{"formula": "cesium trivanadate", "sg": "P21/m", "case": "hole-type charge carriers", "xc": "r2SCAN + spin-orbit coupling", "remark": "The holes are so heavy that they may hop rather than move in bands, which the calculation assumes", "peak relaxation-time-normalized power factor at room temperature [×10¹⁰ W/(m K² s)]": 9.4, "peak relaxation-time-normalized power factor at 600 K [×10¹⁰ W/(m K² s)]": 12, "peak relaxation-time-normalized power factor at 900 K [×10¹⁰ W/(m K² s)]": 13}